C2CuRb (P4_2/mmc), substitutional N on the C site, 1/16 substitution
functional: vdW-DF2
remark: doubtful: it includes the strain energy of another functional's geometry
substitution energy: -0.32 eV